Computed values

intermetallic VRuRhZn in F4̄3m, no. 216, Mo-on-vanadium substitution (Mo_V), 1 in 8
functional: HSE
density of states within about 0.4 eV of the Fermi energy: 0.617 states/eV per atom

niobium titanium selenide (NbTi₂Se₆) in C2/m, no. 12
functional: r²SCAN+SOC
density of states within about 0.4 eV of the Fermi energy: 0.441 states/eV per atom

intermetallic CoAuIn₃ in P3m1, no. 156, neutral interstitial Au (Auᵢ), 30-atom cell
functional: GGA-PBEsol
remark: doubtful: the average over energy may be far from the value at the Fermi level itself, and can even change the other way
density of states within about 0.4 eV of the Fermi energy: 0.419 states/eV per atom

scandium(III) selenide (Sc₂Se₃) in Fddd, no. 70, (001) surface, 22.8 Å film
functional: N12
calculated E_g (direct): 0.797 eV
measured: bulk Sc2Se3 (Fddd): band gap = 2.13 eV

intermetallic Au₃Ag₁₂In in P4/mmm, no. 123, neutral Ag-site vacancy (V_Ag) (site 5 of 5), 32-atom cell
functional: r²SCAN
density of states within about 0.4 eV of the Fermi energy: 0.269 states/eV per atom

intermetallic Ti₂PdZn in F4̄3m, no. 216
functional: HSE
density of states within about 0.4 eV of the Fermi energy: 0.625 states/eV per atom
spin polarization near E_F: 31.05 %
maximum atom-resolved spin moment: 1.368 μ_B

silver indium hafnium sulfide (AgInHfS₃) in Cmcm, no. 63, (110) surface, 10.5 Å film
functional: BLYP
EA: 4.00 eV

silver nickelate (AgNiO₂), (100)-oriented slab, about 10 Å thick (on the ordered crystal's own axes)
functional: DFT-LDA
calculated band gap E_g: 0.00 eV